RPBE + harmonic transition-state theory on rescaled r2SCAN geometries and vibrations run on cubic Ta (Im-3m, cubic), fluorine hopping between interstitial positions, under 1 bar of F2, as if the solution stayed dilute and no compound formed (remark: not checked against measurements; beyond the dilute limit, so only a formal value) finished: log10 of the permeability in atoms/(m s) (100 °C) = 25.7, log10 of the permeability in atoms/(m s) (400 °C) = 22.3, log10 of the permeability in atoms/(m s) (800 °C) = 20.7
r2SCAN run on CsCl-type ScPd (remark: not checked against measurements) finished: Fermi surface area summed over both spins = 38.9 Å⁻², mean Fermi velocity = 7.36 ×10⁵ m/s, density of states at the Fermi level = 0.600 states/(eV atom)
transition-state theory on rev-vdW-DF2//r2SCAN+rVV10 run on a-TiO2 (4.1 OH/nm²), HfCl4 adsorbed on a full inhibitor layer of ethanol (bound by EtOH + OH* → C2H5O* + H2O; 4.1 per nm²), 1.46 nm² cell, gas at 10 Pa (remark: not checked against measurements; one patch of a glass that a learned potential made; with estimated vibrations) finished: log10 of the equilibrium fractional coverage by the intact molecule, ignoring reactions (250 °C) = -0.6
harmonic transition-state theory on r2SCAN+rVV10//rev-vdW-DF2 run on CHCHCHCCCO* → CHCHCHCC* + CO* on Ru(10-11) (remark: the same calculation in rev-vdW-DF2 missed its lab check on barriers) finished: log10 of the forward rate constant in s⁻¹ (200 °C) = 8.7, log10 of the forward rate constant in s⁻¹ (300 °C) = 9.4, log10 of the forward rate constant in s⁻¹ (400 °C) = 10.0, log10 of the backward rate constant in s⁻¹ (300 °C, per site at unit coverages) = 0.5
HSE06 ΔSCF on r2SCAN+rVV10 geometries run on dried non-crystalline SiO2 with strained, surface-exposed Si and free OH at an areal density of 1.4 nm⁻², surface Si atom (bonded to 4 O, and to C of the adsorbate; 1.0 Å below the adsorbate-free surface's top heavy atom) beside intact adsorbed AlMe3, coverage 0.69 per nm² (remark: its lab check passed, but had no case like this; one small patch, and a learned potential made the glass; the surface is metastable, as it has a lower form; partly dissociated, with a bond stretched by over 18%; at best metastable, as a reacted form is lower) finished: core-level Si 2p3/2 binding energy (from the vacuum level of the adsorbate-free surface, calibrated to one measured line) = 108.98 eV, core-level Si 2p3/2 binding-energy shift (relative to the substrate's own line) = 0.13 eV
harmonic transition-state theory on r2SCAN+rVV10//rev-vdW-DF2 run on the reaction IrF6* → IrF5* + F* on Ir(111) precovered with 5.8 CH3 per nm², 1.03 nm² cell (remark: the same calculation in rev-vdW-DF2 missed its lab check on clean surfaces' barriers; the saddle has no imaginary mode on a rigid slab; may be too fast, as any rise to the separated fragments isn't counted) finished: log10 of the forward rate constant in s⁻¹ (200 °C) = 9.2, log10 of the forward rate constant in s⁻¹ (300 °C) = 9.7, log10 of the forward rate constant in s⁻¹ (400 °C) = 10.1, log10 of the reaction probability per collision from the gas (300 °C, if the layer doesn't block it) = 0.0
PBEsol on HSE06 geometries run on wurtzite GaN, substitutional germanium impurity at the gallium site adjacent to a gallium vacancy defect (GeGa–VGa), charge 0, spin 1, about C1 symmetry, nucleus: Ga with 4 N at 1.92 to 1.95 Å, 1.92 Å from the atom with the most spin, the higher in isotropic coupling's size of 2 such (remark: the isotropic part lacks core polarization) finished: isotropic ⁶⁹Ga hyperfine coupling a = -42.1 MHz, axial ⁶⁹Ga hyperfine coupling b (A∥ = a + 2b) = 0.43 MHz
HSE06+rVV10 on r2SCAN+rVV10 geometries run on one rhodium atom on an unsupported 1T-phase HfSe2 monolayer with one selenium vacancy on the upper side (remark: not checked against measurements; may not be converged; leaving the opening costs more) finished: barrier to pass through the sheet from where it lands (from above) = 0.60 eV, barrier to pass through the sheet from where it lands (from below) = 0.85 eV